| Formula | System | Method | Remark | Result |
|---|---|---|---|---|
| methylated amorphous SiO2 (a model of SiOCH), with 2.8 Si-CH3 and 1.4 OH per nm² | reaction C3H9Si* + NH3 → C3H11NSi + H* at a full inhibitor layer of (dimethylamino)trimethylsilane (bound by SiMe3(NMe2) + H* → SiC3H9* + C2H7N; 0.7 per nm²), 1.45 nm² cell | r²SCAN+rVV10 | one patch of a glass that a learned potential made; the slab may have a lower form | Bader net atomic charge of the reacting O at the saddle point -1.61 e; Bader net atomic charge of the reacting Si at the saddle point 2.99 e; Bader net atomic charge of the reacting N at the saddle point -1.34 e; Bader net atomic charge of the reacting H at the saddle point 0.50 e |
| a-HfO2 with a surface OH coverage of 6.7 per nm² | reaction O-H* + Hf(NMe2)4 → O-Hf(NMe2)3* + HNMe2 (Hf(NMe2)4 = tetrakis(dimethylamido)hafnium) at a full inhibitor layer of trichloro(propyl)silane (bound by Si(nPr)Cl3 + H* → SiC3H7Cl2* + HCl; 2.5 per nm²), supercell area of 1.19 nm² | r²SCAN+rVV10 | a surface atom is drawn up, over an unknown barrier; an unconfirmed saddle; one patch of a glass that a learned potential made | Bader net atomic charge of the reacting O at the saddle point -1.33 e; Bader net atomic charge of the reacting H at the saddle point 0.62 e; Bader net atomic charge of the reacting Hf at the saddle point 2.49 e; Bader net atomic charge of the reacting N at the saddle point -1.25 e |
| a-Al2O3 with a surface OH coverage of 7.2 per nm² | reaction O-H* + MoCl5 → O-MoCl4* + HCl at a full inhibitor layer of trichloro(propyl)silane (bound by Si(nPr)Cl3 + H* → SiC3H7Cl2* + HCl; 2.7 per nm²), less one molecule per cell,, supercell area of 1.11 nm² | r²SCAN+rVV10 | one patch of a glass that a learned potential made; the slab has a lower form | Bader net atomic charge of the reacting O at the saddle point -1.26 e; Bader net atomic charge of the reacting H at the saddle point 0.50 e; Bader net atomic charge of the reacting Mo at the saddle point 2.21 e; Bader net atomic charge of the reacting Cl at the saddle point -0.52 e |